First-principles data

With r2SCAN with HSE06 band edges, we obtain for a Tl-site vacancy in B1 S3 Tl3 in P21/m (crystallographic site 2e, x/a = 0.17, y/b = 0.25, z/c = 0.02) (remark: further charges may be stable) a no-phonon line energy for electron trapping by the defect in charge state 0 of 1.60 eV, a structural relaxation energy after a defect of charge 0 captures an electron of 0.63 eV, a mean phonon energy Eph for capture of an electron by the 0 charge state of 34 meV, a classical barrier for electron capture by multiphonon emission at a center of charge 0 of 0.38 eV, a free-to-bound emission peak (radiative electron capture, initial q = 0) of 0.97 eV and a PL band width W(300 K) for electron capture by the 0 state of 0.45 eV.
With r2SCAN, we obtain for the (01-12) surface plane of Co3 Fe1 Si4 in R3 (Si termination above CoSi and Co) a vacuum work function of 5.04 eV.
With r2SCAN with HSE06 band edges, we obtain for a Cl-for-S substitution in Ir2 S3 in Pbcn (Wyckoff 8d, x = 0.15, y = 0.11, z = 0.39, optimal growth conditions for forming this defect) (remark: further charges may be stable) a formation energy (EF = Eg/2) of 1.80 eV.
With r2SCAN, we obtain for the (0001) surface plane of Au1 Nd1 Sb1 in P63/mmc (a half layer of Nd termination above Sb) a surface relaxation Δz of the outer Nd atoms (relative to the slab center, outward positive) of -0.46 angstrom.
Calculations on the Cu–La complex (Cu_i–La_Al) in sapphire (Al2O3) with PBE0 (remark: La_Al–Cu_i(+2) is lower with its parts further apart) yield a (3+/2+) CTL above the VBM of 1.31 eV and a (2+/1+) CTL above the VBM of 3.08 eV.
With r2SCAN, we obtain for the (101) surface plane of Co2 Sn2 Th1 in P4/nmm (Th termination above CoSn) a surface energy per unit area of 1.39 J/m^2.
With r2SCAN+rVV10 with HSE06 band edges, we obtain for Tm on Cu's site in Cu3Ga3Te4Se2 in C2 (site 4c at 0.04 0 0.29) (remark: further charges may be stable) a no-phonon line energy for electron trapping by the defect in charge state +1 of 0.67 eV, a structural relaxation energy after a defect of charge +1 captures an electron of 0.44 eV, a mean phonon energy Eph for capture of an electron by the +1 charge state of 13 meV, a lower-bound Huang-Rhys factor for capture of an electron by the defect with charge +1 of 33.8 and a classical barrier for electron capture by multiphonon emission at a center of charge +1 of 0.03 eV.
With r2SCAN+U+rVV10, we obtain for the (100) surface plane of Cr1 F5 in Pbcm (F termination above F and Cr) a surface relaxation Δz of the outer F atoms (relative to the slab center, outward positive) of 0.00 angstrom.
With r2SCAN+rVV10, we obtain for a neutral Te-site vacancy in telluronevskite (Bi3TeSe2) (under tellurium-rich conditions) a defect formation energy of 2.03 eV.
With HSE06, we obtain for a N-for-Se substitution in Ac2 Cs2 Se6 Zr1 in C2/m (crystallographic site 4i, (x, y, z) = (0.23, 0, 0.31)) a (2+/1+) CTL above the VBM of 0.35 eV, a (2+/1+) CTL below the CBM of 2.33 eV, a (1+/1-) CTL above the VBM of 0.72 eV and a (1+/1-) CTL below the CBM of 1.96 eV.
Calculations on the (001) surface of Sc2GeO5 in C2/c (ending in half a plane of Sc over O, O, 2 O, Sc, GeO, GeO, Sc, 2 O, O, O and 2 Sc) with r2SCAN yield a surface energy per unit area of 1.26 J/m^2.
With r2SCAN+rVV10 with HSE06 band edges, we obtain for interstitial H in GeSb2Te4 in R3m (in the growth that favours it most) (remark: further charges may be stable) an E_form at the VBM (q = +1) of 1.26 eV and an E_form at the VBM (q = -1) of 1.92 eV.
Calculations on the (0001) surface of Zr5ZnSb3 in P63/mcm (ending in half a plane of Zr2Zn over Zr3Sb3) with r2SCAN yield an azimuthally averaged tensile surface stress of 1.8 N/m.
With HSE06, we obtain for a Ba-for-Rb substitution in Na1 Rb1 S1 in P4/nmm (remark: further charges may be stable) a (1+/0) CTL above the VBM of 3.39 eV and a donor ionization energy (1+/0) of 0.08 eV.
Calculations on Zr on Sc's site in YScSe3 in C2/m (site 2a at 0 0 0) with HSE06 yield a (1+/0) CTL above the VBM of 1.41 eV and a donor ionization energy (1+/0) of 0.03 eV.
With HSE06, we obtain for the (001) surface plane of ordered In1.75Ga0.25O3 in C2/c (In termination above In2O6, from the bulk band edges) an electron affinity (EA) of 4.13 eV.